- orthorhombic SrCaCd₂ in Amm2: SCAN (remark: doubtful: it includes the strain energy of another functional's geometry) formation enthalpy -0.37 eV per atom
- orthorhombic AgRuGa in Pmmm: PBEsol formation enthalpy 0.16 eV per atom
- orthorhombic W₃Cu in Immm: r2SCAN+rVV10 (remark: doubtful: it includes the strain energy of another functional's geometry) formation enthalpy 0.37 eV per atom
- Tl2BiOF5 in I4mm: r²SCAN formation enthalpy -1.80 eV per atom
- hexagonal Mg₃PdAl₃Ge₂ in P6̄2m: WC (remark: doubtful: it includes the strain energy of another functional's geometry) formation enthalpy -0.39 eV per atom
- orthorhombic NbMo₃CN in Imm2: r²SCAN formation enthalpy -0.39 eV per atom
- tetragonal Hf₂ZnCd in P4/mmm: HSE06 (remark: doubtful: it includes the strain energy of another functional's geometry) formation enthalpy -0.05 eV per atom
- hexagonal AlTiSiN in P6₃mc: MS2 (remark: doubtful: it includes the strain energy of another functional's geometry) formation enthalpy -0.35 eV per atom
- monoclinic AgZnSO₄F in C2/c: optB88-vdW (remark: doubtful: it includes the strain energy of another functional's geometry) formation enthalpy -1.48 eV per atom
- cubic MgLuCu₂ in Fm3̄m: LDA formation enthalpy -0.19 eV per atom
- cubic Ba₂ZrTiO₆ in Fm3̄m: SevenNet-l3i5 (machine-learned potential) formation enthalpy -3.16 eV per atom
- WV3S6Te2 in P3m1: optB86b-vdW (remark: doubtful: it includes the strain energy of another functional's geometry) formation enthalpy -0.79 eV per atom
- monoclinic Li₂MgSnTe₄ in P2/m: mBEEF formation enthalpy -0.64 eV per atom
- YMo2B6 in P6/mmm: OFR2 formation enthalpy -0.42 eV per atom
- Zr5In in P-62m: r²SCAN formation enthalpy -0.15 eV per atom
- rhombohedral Ba₂Pt in R3̄m: LAK (remark: doubtful: it includes the strain energy of another functional's geometry) formation enthalpy -0.82 eV per atom
- rhombohedral AgNiTe₂ in R3̄m: SevenNet-l3i5 (machine-learned potential) formation enthalpy -0.06 eV per atom
- tetragonal Sc₂HfIn₃ in P4/mmm: WC formation enthalpy -0.39 eV per atom
- tetragonal Nb₂PtNi in I4/mmm: r²SCAN formation enthalpy -0.43 eV per atom
- orthorhombic Zr₂NbIr₂ in Immm: LDA (remark: doubtful: it includes the strain energy of another functional's geometry) formation enthalpy -0.57 eV per atom
- Sc4Ir2Pt in R-3m: r2SCAN+SOC formation enthalpy -1.08 eV per atom
- rhombohedral RbLi₂SbBr₆ in R3̄: PBEsol formation enthalpy -1.36 eV per atom
- Ti2Mo2CN3 in Imm2: PET-OMat-S (machine-learned potential) formation enthalpy -0.87 eV per atom
- trigonal MnHfN₂ in P3m1: PBEsol formation enthalpy -1.02 eV per atom
- monoclinic Cd₄Hg₂Se₂TeS₃ in C2: PBEsol formation enthalpy -0.42 eV per atom
- cubic Sc₃SnC in Pm3̄m: HSE06 (remark: doubtful: it includes the strain energy of another functional's geometry) formation enthalpy -0.92 eV per atom
- trigonal Al₄NP₃ in P3m1: r²SCAN formation enthalpy -0.71 eV per atom
- monoclinic Ta₂Nb₃VAsP₅ in Cm: HSE06 (remark: doubtful: it includes the strain energy of another functional's geometry) formation enthalpy -1.04 eV per atom
- tetragonal CuAlSe₂ (copper aluminum diselenide) in P4₂/m: vdW-DF2 formation enthalpy -0.67 eV per atom
- monoclinic CsPdBr₃ in C2/m: optB88-vdW formation enthalpy -1.20 eV per atom
- monoclinic InGeBi in Cm: BEEF-vdW formation enthalpy 0.19 eV per atom
- monoclinic NaAlSe₂ in C2: rSCAN (remark: doubtful: it includes the strain energy of another functional's geometry) formation enthalpy -1.19 eV per atom